formula	system	functional	remark	result
second intermediate in the aqueous cleavage of the Si-Si bond of SiH(OH)2-SiH3 (a cluster model of silicon) by HF2⁻	3 further explicit waters, etchant at 1 mol/L, associative path; at this point: with the bond broken and a new group on the center	B3LYP-D4/C-PCM	-	distance between the central Si and the leaving Si 4.234 Å; Si–F bond distance (new bond) 1.628 Å; angle subtended at the central atom by the added group and the leaving group 86 deg
gas-phase ion-pair formation e⁻ + MoO(OMe) → MoO⁻ + OCH3⁺ (rearranged) + e⁻	-	r2SCAN-D4//ωB97X-D3(BJ)	not checked against measurements; a ground state's spin is unsure	minimum energy thermochemically required for the reaction at 0 K 10.92 eV
interstitial H near the Al2O3/Si(001) interface	0.2 Å into the Si from interface 2, the lower (001) face of Si against Al2O3, bonded to 1 O at charge +1, bonded to 1 Si at charge -1	HISS	one site in one model; the same calculation in HSE06 missed its lab check	U_eff = E(q+1) + E(q−1) − 2E(q) at q = 0 -0.42 eV
gas-phase reaction HfH4 + H2O → HfH3(OH) + H2	-	ωB97M(2)//PBE0-D3(BJ)	not checked against measurements	ΔH_rxn at 298 K -212.8 kJ/mol